Calculations on an O atom (bonded to 1 In and 2 Ga; 3.30 Å from the defect) at interstitial H (charge +1; as a hydroxyl; nearest metals Ga at 2.2 Å, In at 2.6 Å, In at 2.6 Å, In at 2.7 Å and In at 2.7 Å) in a-InGaO (In:Ga = 3:1) with HSE06 on r2SCAN geometries (remark: such values missed their lab check; a learned potential made the glass) yield a ¹⁷O QCC (C_Q) of 5.62 MHz.
Calculations on a gain peak (mostly the symmetric N-H stretch of weakly hydrogen-bonded NH2 bonded to Si) in the infrared difference spectrum (after less before, reacting groups only, field normal to the surface, 20 cm-1 line width) of the step N-H* + HfCl4 → N-HfCl3* + HCl on NH2/NH-terminated amorphous Si3N4 (4.3 NH2/nm², 4.3 NH/nm²) (simulation cell of 1.2 nm²) with r2SCAN+rVV10 (remark: not checked against measurements; one small patch, and a learned potential made the glass; the product may have lower forms) yield an increase in IIR per cell, reported as one line of the same peak amplitude of 4.5 km/mol.
Calculations on the gas-phase ligand exchange CpRh(COD) + PH3 → Rh(PH2)(COD) + CpH (cod: 1,5-cyclooctadiene) with ωB97X-D3(BJ) yield an entropy of activation at 298 K and 1 bar (singlet pathway, from separated reactants) of -160.3 J/(mol K) and a ZPE(TS) − ΣZPE(isolated reactants) for the singlet path of -0.9 kJ/mol.
With RPBE on rescaled r2SCAN geometries, we obtain for a suspended 0.56 nm diameter [110]-oriented nanowire of Al3Hf (I4/mmm) (D0₂₂ phase, 8 atoms per 1D cell, Al6Hf2, 300 K, j ∥ wire axis) (remark: not checked against measurements; partly reconstructed from the ideal cut; functionals differ widely on its moments) a ballistic Landauer conductance of 2.62 G₀, a specific ballistic conductance Gb/A of 0.807 ×10¹⁵ S/m², a ballistic conductance per unit area relative to bulk of 1.78, a ratio of electrical conductivity to that of the bulk for a common constant relaxation time of 1.90 and a majority-spin ballistic conductance fraction G_maj/(G_maj + G_min) of 75 %.